Computed values

crystal	symmetry	system	functional	D(E) averaged from about 0.4 eV below to about 0.4 eV above E$_F$ [states/eV per atom]
Mg3Sc4Cu	P4/mmm	Cd substituting for Mg (13-fold site), 1 in 12	HSE12	0.511
Y$_3$GeC	Cmcm	-	DFT-r2SCAN	0.664